Simulation summary

cubic HfC (hafnium carbide) in No. 225, lanthanum diffusion by exchange with a vacancy, Hf-site substitutional–vacancy pair, vacancy also on the Hf site by RPBE on r2SCAN geometries (remark: not checked against measurements; an upper bound; a lower path may be missing; activation energies built on it missed their lab check) → barrier to long-range 3D migration 4.59 eV, maximum saddle-point energy of the dopant-moving jumps, with the lowest dopant–vacancy pair as zero 4.59 eV
diffusion of the pair of substitutional S and a vacancy on Si sites in bulk C54 TiSi2 by rev-vdW-DF2 (remark: the same calculation in r2SCAN missed its lab check) → E_mig 0.81 eV
interstitial N diffusion along the Σ3 (112)[1-10] symmetric tilt boundary of CsCl-type RuAl by GGA-PBEsol (remark: not checked against measurements) → barrier height for diffusive migration along [1-10] 1.92 eV, barrier height for diffusive migration along [11-1] 2.57 eV, migration barrier along the easiest direction, referenced to bulk 0.12 eV, migration barrier in the easiest direction minus the bulk's, plus the segregation energy -0.93 eV
A-type La2O3, diffusion of interstitial palladium, path: the lowest for long-range travel within one plane, charge 0 by GGA-PBEsol (remark: not checked against measurements) → E_mig 0.08 eV
cubic RuTi intermetallic in No. 221, gallium diffusion by exchange with a vacancy, Ru-site substitutional–vacancy pair, vacancy also on the Ru site by optB86b-vdW on r2SCAN geometries (remark: not checked against measurements; an upper bound; activation energies built on it missed their lab check) → barrier to long-range 3D migration 3.98 eV, maximum saddle-point energy of the dopant-moving jumps, with the lowest dopant–vacancy pair as zero 3.19 eV
cubic Al3Sc intermetallic in No. 221, yttrium diffusion by exchange with a vacancy, starting from an Y_Al–V_Al pair, whose minimum-energy arrangement puts Y on the Sc sublattice by RPBE on r2SCAN geometries (remark: not checked against measurements; activation energies built on it missed their lab check) → barrier to long-range 3D migration 1.56 eV, maximum saddle-point energy of the dopant-moving jumps, with the lowest dopant–vacancy pair as zero 1.56 eV
cubic W in No. 223, potassium diffusion by exchange with a vacancy, W-site substitutional–vacancy pair, vacancy also on the W site by optB86b-vdW on r2SCAN geometries (remark: not checked against measurements) → energy barrier for migration parallel to [010] 4.62 eV, upper bound on the 3D migration barrier 5.08 eV, maximum saddle-point energy of the dopant-moving jumps, with the lowest dopant–vacancy pair as zero 4.62 eV, solute–vacancy binding enthalpy at 0 K (positive when the pair is bound) 3.03 eV
Ni3Si in Pm-3m, Nb migration by the vacancy mechanism, on Ni's site, paired with a vacancy of Ni by optB86b-vdW on r2SCAN geometries (remark: not checked against measurements; an upper bound; activation energies built on it missed their lab check) → barrier to long-range 3D migration 0.96 eV, maximum saddle-point energy of the dopant-moving jumps, with the lowest dopant–vacancy pair as zero 0.29 eV
cubic TiN (titanium nitride) in No. 225, bismuth diffusion by exchange with a vacancy, Ti-site substitutional–vacancy pair, vacancy also on the Ti site by optB86b-vdW on r2SCAN geometries (remark: not checked against measurements; activation energies built on it missed their lab check) → barrier to long-range 3D migration 3.61 eV, maximum saddle-point energy of the dopant-moving jumps, with the lowest dopant–vacancy pair as zero 2.23 eV
diffusion of the pair of substitutional S and a vacancy on Si sites along the (112)[1-10] symmetric tilt grain boundary in C11b MoSi2 by r²SCAN (remark: not checked against measurements) → barrier height for diffusive migration along [1-10] 2.22 eV, barrier height for diffusive migration along [11-1] 3.08 eV, migration barrier along the easiest direction, referenced to bulk 1.07 eV, migration barrier in the easiest direction minus the bulk's, plus the segregation energy -1.05 eV
hexagonal Ti in No. 194, diffusion of interstitial rhodium by r²SCAN (remark: not checked against measurements; activation energies built on it missed their lab check) → barrier to long-range 3D migration 0.35 eV
diffusion of the Ru self-interstitial along the coincidence interface of RuAl(110) with N-terminated TiN(111), matched at 13:21 surface cells, rotated by 11.3°, TiN strained by 1.7% and -1.2% by RPBE (remark: the same calculation in r2SCAN missed its lab check; an idealized interface; metastable, as the host can rebuild around the defect) → barrier height for diffusive migration along [001] 1.37 eV, barrier height for diffusive migration along [1-10] 1.37 eV, migration barrier along the easiest direction, referenced to bulk 1.30 eV, migration barrier in the easiest direction minus the bulk's, plus the segregation energy -0.14 eV